Compound & Space group & Functional & Result \\
\hline
Pt$_{3}$NiW$_{2}$ & #25 & DFT (r2SCAN) & bulk modulus 304 GPa \\
Y$_{3}$O$_{4}$HSe & #166 & G0W0 from r²SCAN & calculated band gap by G0W0 3.92 eV \\
PbHg$_{3}$Ni & #166 & DFT (r2SCAN) & density 12.28 g/cm³; energy above competing phases 76 meV/atom; cohesive energy 1.70 eV/atom; states at Fermi level 0.57 per eV per atom \\
B$_{2}$O$_{3}$-I & - & DFT (r2SCAN) & magnetic moment 0.00 μB per atom \\
WSc$_{2}$O$_{6}$ & #13 & hybrid DFT (HSE06) & calculated least direct gap 4.73 eV; calculated band gap with spin-orbit coupling 4.64 eV \\
V$_{3}$MgSr$_{4}$O$_{13}$ & #2 & r²SCAN+U & shear modulus 31 GPa; Young's modulus 79 GPa \\
VSb$_{2}$I$_{2}$ (0001) surface & #166 & r²SCAN+rVV10 & surface energy 0.12 J/m² \\
W$_{2}$Ti$_{3}$Si$_{3}$ & #193 & DFT (r2SCAN) & magnetic moment 0.00 μB per atom \\